LDA gives a substitutional cadmium impurity at the indium site (site 2 of 2) in ε-InSe (1/16 substitution) (remark: doubtful: it includes the strain energy of another functional's geometry) a ΔE$_{sub}$ of 0.61 eV. rMS-RPBEl gives Be substituting for Ga in beta-GaSe in P63/mmc (1 in 16) (remark: doubtful: it includes the strain energy of another functional's geometry) a ΔE$_{sub}$ of 0.69 eV. N12 gives Ga substituting for Hg (next to 4 Te) in Hg5SeTe4 in I-4 (1 in 15) a ΔE$_{sub}$ of -0.02 eV. optB88-vdW predicts that Br substituting for S (site 1 of 3) in Ge2Sb4S3Te5 in Cm (1 in 9) (remark: doubtful: it includes the strain energy of another functional's geometry) has a ΔE$_{sub}$ of -0.04 eV. r2SCAN+SOC gives Si substituting for Bi in Ag4SnBi in F-43m (1 in 4) (remark: doubtful: it includes the strain energy of another functional's geometry) a ΔE$_{sub}$ of 0.68 eV. HSE06 gives a substitutional oxygen impurity at the nitrogen site (site 7 of 8) in monoclinic ordered In$_{0.125}$Ga$_{0.875}$N in Pm, monoclinic (1/16 substitution) (remark: doubtful: it includes the strain energy of another functional's geometry) a ΔE$_{sub}$ of -0.59 eV. MACE-MPA-0 (machine-learned potential) predicts that Na substituting for Si in Ni3Si in Pm-3m (1 in 8) has a ΔE$_{sub}$ of 3.43 eV. HSE06 predicts that a substitutional tantalum impurity at the zirconium site in tetragonal ZrPd$_5$As in P4/mmm, tetragonal (1/4 substitution) has a ΔE$_{sub}$ of 2.00 eV. LDA gives a substitutional mercury impurity at the gallium site (site 4 of 5) in triclinic InGa$_5$As$_3$Sb$_3$ in P1, triclinic (1/20 substitution) (remark: doubtful) a ΔE$_{sub}$ of 0.93 eV. PBEsol predicts that a substitutional zinc impurity at the cobalt site in tetragonal Mn$_6$FeCo in P4/mmm, tetragonal (1/4 substitution) (remark: doubtful) has a ΔE$_{sub}$ of 0.53 eV. PBEsol predicts that a substitutional gold impurity at the mercury site (site 1 of 2) in tetragonal Hg$_2$GeSiAs$_4$ in I-4, tetragonal (1/8 substitution) has a ΔE$_{sub}$ of 0.33 eV. r2SCAN+rVV10 gives a substitutional selenium impurity at the oxygen site (site 3 of 4) in triclinic Fe$_2$Bi$_5$O$_{12}$ in P-1, triclinic (1/24 substitution) (remark: not the ground state; doubtful: it includes the strain energy of another functional's geometry) a ΔE$_{sub}$ of 2.22 eV. r2SCAN predicts that a substitutional selenium impurity at the carbon site in orthorhombic V$_4$AlC$_2$ in Cmcm, orthorhombic (1/12 substitution) has a ΔE$_{sub}$ of 2.64 eV. GAM gives a substitutional zinc impurity at the aluminum site in tetragonal Ca$_2$AlO$_4$ in I4/mmm, tetragonal (1/5 substitution) (remark: doubtful: it includes the strain energy of another functional's geometry) a ΔE$_{sub}$ of 5.53 eV. LDA predicts that Nb substituting for W (site 2 of 2) in W2MoVSe8 in Pmm2 (1 in 4) (remark: doubtful: it includes the strain energy of another functional's geometry) has a ΔE$_{sub}$ of -1.00 eV. TM gives a substitutional tantalum impurity at the tungsten site in B2 W$_{0.5}$Mo$_{0.5}$ in Pm-3m, cubic (1/16 substitution) (remark: doubtful: it includes the strain energy of another functional's geometry) a ΔE$_{sub}$ of -0.65 eV. PET-OMat-S (machine-learned potential) gives a substitutional arsenic impurity at the selenium site (next to 3 Cd and 1 Zn) in trigonal Cd$_2$ZnSe$_3$ in P31m, trigonal (1/18 substitution) a ΔE$_{sub}$ of 1.65 eV. r2SCAN predicts that a substitutional hafnium impurity at the titanium site in tetragonal Ti$_2$IrRhNi$_2$Al$_2$ in P-4m2, tetragonal (1/8 substitution) has a ΔE$_{sub}$ of 0.09 eV. r2SCAN predicts that a substitutional arsenic impurity at the sulfur site in monoclinic Li$_2$PbSnS$_2$Se$_2$ in C2, monoclinic (1/8 substitution) has a ΔE$_{sub}$ of 2.34 eV. HSE06 gives P substituting for O (site 4 of 4) in Ba3Sr4O7 in Immm (1 in 14) a ΔE$_{sub}$ of 5.14 eV. PBEsol gives a substitutional vanadium impurity at the manganese site in L12 MnNi$_3$ in Pm-3m, cubic (1/8 substitution) a ΔE$_{sub}$ of -0.82 eV. r2SCAN predicts that Pb substituting for Cd in CdO in Fm-3m (1 in 16) has a ΔE$_{sub}$ of 0.63 eV. LDA gives a substitutional cadmium impurity at the vanadium site in tetragonal rutile VO$_2$ (1/8 substitution) (remark: doubtful: it includes the strain energy of another functional's geometry) a ΔE$_{sub}$ of 5.26 eV. r2SCAN+D3(BJ) predicts that a substitutional silicon impurity at the cadmium site in chalcopyrite CdGeP$_2$ (1/10 substitution) has a ΔE$_{sub}$ of 2.12 eV.